Simulation summary

Compound	Symmetry	Functional	Result
C11H8ClN3O	P-1, triclinic	r2SCAN+rVV10	energy above the hull (EAH) 288 meV/atom; energy of cohesion 5.16 eV/atom; mass per unit volume 1.60 g/cm3
CaPb2UO6	P21/c	r2SCAN	theoretical direct band gap with SOC 1.72 eV
Zn2BiNaF8	Cmmm, orthorhombic	r2SCAN	hole effective mass along a 1.1 m₀; b-axis hole effective mass 3.0 m₀; effective mass of holes in the c direction 4.2 m₀
CsTl2NbF8	P2/m	r2SCAN	energy above the hull (EAH) 80 meV/atom; energy of cohesion 4.37 eV/atom; mass per unit volume 4.83 g/cm3; formation enthalpy with spin-orbit coupling -2.818 eV/atom